With RPBE//rev-vdW-DF2, we obtain for the reaction SiH2Cl2* → SiHCl2* + H* on Mo(321) (remark: it probably has a faster way to split; the saddle is mainly another motion than the bond's breaking; further bonds break past the saddle) a forward barrier E$_a$,fwd, referenced to the adsorbed reactant of 0.20 eV and a transition-state energy relative to the gas-phase reactant of 0.26 eV.

With r2SCAN+rVV10//rev-vdW-DF2, we obtain for RuO$_4$(ads) → RuO$_3$(ads) + O(ads) on Ru(0001) at a CO precoverage of 7.9 nm⁻² (1.02 nm² cell) (remark: the same calculation in rev-vdW-DF2 missed its lab check on clean surfaces' barriers; a bond is so stretched that an adsorbate may be little more than its pieces; an adsorbed state may be short-lived; it may split as it lands; a ligand has nearly left the adsorbed molecule; the top lies below the separated reactants or products) a forward barrier E$_a$,fwd, referenced to the adsorbed reactant of -0.02 eV.

With r2SCAN+rVV10//rev-vdW-DF2, we obtain for the elementary step CF$_3$* + * → CF$_2$* + F* on Rh(111) (remark: the same calculation in rev-vdW-DF2 missed its lab check; the slab's lower magnetic state isn't used) a forward barrier E$_a$,fwd, referenced to the adsorbed reactant of 0.34 eV.

With optB88-vdW//rev-vdW-DF2, we obtain for CH$_3$CHCH$_2$(ads) → CH$_3$CHCH(ads) + H(ads) on Si-terminated C54-phase TiSi$_2$(111) (remark: the same calculation in rev-vdW-DF2 missed its lab check) a forward barrier E$_a$,fwd, referenced to the adsorbed reactant of 0.81 eV and a transition-state energy relative to the gas-phase reactant of 0.07 eV.

Calculations on surface decomposition of SiH$_3$F* to SiH$_3$* + F* on the Si termination of tetragonal-phase MoSi$_2$(112) with optB88-vdW//rev-vdW-DF2 (remark: the same calculation in rev-vdW-DF2 missed its lab check) yield a forward barrier E$_a$,fwd, referenced to the adsorbed reactant of 0.72 eV and a transition-state energy relative to the gas-phase reactant of 0.39 eV.

With rev-vdW-DF2, we obtain for the fragmentation of the Si(CH$_3$)$_2$(OC(CF$_3$)(CHC(CF$_3$)(O))) adsorbate into surface-bound Si(CH$_3$)(OC(CF$_3$)(CHC(CF$_3$)(O))) and CH$_3$ species on the iridium (111) surface (remark: this method missed its lab check) a forward barrier E$_a$,fwd, referenced to the adsorbed reactant of 0.38 eV.